{"formula": "In4P2AsSb", "sg": "I-42m", "xc": "LDA", "calculated energy band gap [eV]": 0.0}
{"formula": "Hg2Cd3S5", "sg": "R3m", "case": "on the lattice of Hg2Zn3S5", "xc": "r2SCAN", "lowest q = 0 optical phonon frequency ν_opt (minus sign if imaginary) [cm-1]": -27.03}